crystal, symmetry, method, remark, energy relative to anatase [meV/atom]
stishovite (silicon(IV) oxide), "P42/mnm, no. 136", DFT-r2SCAN, doubtful: it includes the strain energy of another functional's geometry, -72.71
rutile (titanium(IV) oxide), -, Buckingham (force field), -, -101.1